Simulation summary

compound & symmetry & system & theory & theoretical smallest direct gap [eV] \\
\hline
SiBi$_4$Te$_7$ & P$\bar{3}$m1 & at a pressure of 8 GPa & hybrid DFT (HSE06) & 0.337 \\